DFT (r2SCAN) predicts that Cu₅Sr (No. 216) has a density of electronic states g(E) within roughly 0.4 eV on either side of the Fermi level of 0.478 states/eV per atom and a largest normal-mode wavenumber at the simulation cell's Brillouin-zone center of 253.3 cm^-1.

hybrid DFT (HSE06) predicts that Ga5N4As (I-4m2) has a formation energy of -0.32 eV per atom.